{"compound": "ZnMg6O7", "space_group": "I4/mmm", "method": "HSE06", "calculated VBM–CBM gap [eV]": 4.75}
{"compound": "PdRh2Zr", "space_group": "P4/mmm", "method": "LAK", "volume per atom [A^3/atom]": 16.3}
{"compound": "InSb3SeTe5", "space_group": "Pm", "method": "rVV10", "formation energy from the elements [eV per atom]": -0.18}
{"compound": "rock-salt titanium mononitride", "system": "-1.2% biaxial strain in the (111) plane", "method": "HISS", "density of states within about 0.2 eV of the Fermi energy [states/eV per atom]": 0.301, "mean Fermi speed [10⁵ m/s]": 9.784, "strain energy [meV atom⁻¹]": 5.884, "mean in-plane normal stress in the tension-positive convention [GPa]": -8.449}